Simulation summary

hydroxylated α-quartz SiO2(0001) (9.7 geminal silanols/nm²), ordered monolayer of the silanetriol C11H26O4Si (O-H* + R-Si(OH)3 → O-Si(OH)2R* + H2O, R = 11-hydroxyundecyl) / r²SCAN+rVV10 on rev-vdW-DF2 geometries (remark: this kind of calculation missed its lab check; the silanes aren't cross-linked; at one density or more, includes a rearrangement of the surface) / surface coverage giving the lowest energy per molecule, out of 3.25 and 4.87 4.87 molecules/nm²